Simulation summary

α-cristobalite SiO2(101) with 4.9 single silanols per nm², band of the symmetric Si-O stretch of O bonded to C and Si (mixed with the skeletal bend at Si bonded to C and three O; one mode per cell) at the reacting site after the step O-H* + SiPh(OMe)3 → O-SiPh(OMe)2* + MeOH, 1.6 nm² cell by rev-vdW-DF2 (remark: such values missed their lab check in r2SCAN+rVV10; the product may have lower forms) -> harm. freq. 757 1/cm